Calculated properties

Compound & System & Method & Remark & Result \\
\hline
SiH2Cl2 adsorbed on bare NiAl(110) & coverage 1.08 per nm², intact & vdW-DF2 & partly dissociated, with a bond stretched by over 18% & shortest bond from adsorbate Si to surface Ni 2.36 Å \\
SiH2(NHtBu)2 adsorbed on bare NiSi(010), in the setting Pnma, whose b is the shortest axis & coverage 0.44 per nm², intact & r²SCAN+rVV10 & the thin slab distorts; the surface is metastable, as it has a lower form & shortest bond from adsorbate Si to surface Ni 2.24 Å; shortest bond from adsorbate N to surface Si 1.96 Å; shortest bond from adsorbate H to surface Ni 1.56 Å; largest Si-H bond length change upon adsorption 0.195 Å; largest Si-N bond length change upon adsorption 0.168 Å; largest C-N bond length change upon adsorption 0.063 Å \\
SiHI adspecies on the Si termination of NiSi2(111) & - & rev-vdW-DF2 & some starts fell apart, so it may be short-lived & shortest Si–Ni bond length between adsorbate and surface 2.35 Å; shortest Si(adsorbate)–Si(surface) bond length 2.45 Å; Si–H bond distance in the adsorbate 1.50 Å; Si–I bond distance in the adsorbate 2.48 Å \\